[DFT-PBE] monoclinic RuIrCo2 (C2/m), +1.6% uniaxial strain along [010] (remark: doubtful): magnetic moment = 0.66 μB per atom